{"compound": "Mg3CuZn2CdSi2", "space_group": "#38", "method": "BEEF-vdW", "density of states within about 0.2 eV of the Fermi level [states/eV per atom]": 0.302}
{"compound": "BaNa6P", "space_group": "#166", "method": "LAK", "density of states within about 0.2 eV of the Fermi level [states/eV per atom]": 0.471}
{"compound": "SnTe", "space_group": "Pm-3m", "system": "at 4 GPa", "method": "WC", "density of states within about 0.2 eV of the Fermi level [states/eV per atom]": 0.653, "mean Fermi velocity [10⁵ m/s]": 9.186}
{"compound": "CoNi5", "space_group": "#10", "method": "PBEsol", "density of states within about 0.2 eV of the Fermi level [states/eV per atom]": 1.375, "spin polarisation near the Fermi level [%]": -76.27, "largest spin moment on one atom [μB]": 1.691}
{"compound": "VPtPdCu", "space_group": "F-43m", "method": "PBEsol", "density of states within about 0.2 eV of the Fermi level [states/eV per atom]": 1.171, "mean Fermi velocity [10⁵ m/s]": 2.049}
{"compound": "Hf4PtGa", "space_group": "I422", "method": "r2SCAN", "density of states within about 0.2 eV of the Fermi level [states/eV per atom]": 0.935}
{"compound": "FeRu7", "space_group": "#225", "system": "on the lattice of TiRu7", "method": "PBEsol", "density of states within about 0.2 eV of the Fermi level [states/eV per atom]": 1.145, "spin polarisation near the Fermi level [%]": -12.78, "largest spin moment on one atom [μB]": 1.851}
{"compound": "Li8In", "space_group": "#139", "method": "AM05", "remark": "doubtful: the k-mesh, or the interpolation on it, may be too coarse", "density of states within about 0.2 eV of the Fermi level [states/eV per atom]": 0.401}
{"compound": "Hf3Ni2Si3Ge", "space_group": "#8", "method": "r2SCAN", "density of states within about 0.2 eV of the Fermi level [states/eV per atom]": 0.317}
{"compound": "Y3AuZn2Al3", "space_group": "#189", "method": "HSE06", "density of states within about 0.2 eV of the Fermi level [states/eV per atom]": 0.357}
{"compound": "RuCo5", "space_group": "#189", "method": "HSE12", "remark": "doubtful: the cell isn't fully relaxed", "density of states within about 0.2 eV of the Fermi level [states/eV per atom]": 0.274, "spin polarisation near the Fermi level [%]": -13.04, "largest spin moment on one atom [μB]": 2.345}
{"compound": "AgPtAu6", "space_group": "#139", "method": "PBEsol", "density of states within about 0.2 eV of the Fermi level [states/eV per atom]": 0.330, "shear modulus (Hill average) [GPa]": 30.58, "Young's modulus (Hill average) [GPa]": 86.80, "elastic constant C11 [GPa]": 206.4, "elastic constant C12 [GPa]": 156.1, "elastic constant C13 [GPa]": 172.5}
{"compound": "Pt5Ni3", "space_group": "#65", "method": "r2SCAN", "density of states within about 0.2 eV of the Fermi level [states/eV per atom]": 1.203, "spin polarisation near the Fermi level [%]": -51.57, "largest spin moment on one atom [μB]": 1.011}
{"compound": "Ta4PdCu", "space_group": "#123", "method": "LAK", "remark": "doubtful", "density of states within about 0.2 eV of the Fermi level [states/eV per atom]": 1.046}
{"compound": "Fe4Pt3Mn", "space_group": "Pmmm", "method": "r2SCAN+SOC", "density of states within about 0.2 eV of the Fermi level [states/eV per atom]": 0.581, "largest spin moment on one atom [μB]": 3.827, "largest orbital moment on one atom, in size [μB]": 0.071}
{"compound": "beta-tungsten monoboride", "space_group": "#63", "system": "+1.6% uniaxial strain along [010]", "method": "LDA+SOC", "density of states within about 0.2 eV of the Fermi level [states/eV per atom]": 0.416, "mean Fermi velocity [10⁵ m/s]": 6.250}